Calculated properties

Compound	Case	Functional	Remark	⁹¹Zr hyperfine interaction tensor eigenvalue closest to zero [MHz]	⁹¹Zr principal hyperfine coupling constant of intermediate magnitude [MHz]	Largest-magnitude principal value of the ⁹¹Zr hyperfine tensor [MHz]
zircon-type ZrSiO4	H_i–La_Zr complex, charge +1, spin 1/2, about C1 symmetry, nucleus: Zr with 8 O at 2.06 to 2.30 Å, 2.22 Å from the atom with the most spin	HSE06	this charge is never the stable one; the isotropic part is numerically unsure by about 3 MHz; the isotropic part lacks core polarization	9.43	9.95	11.4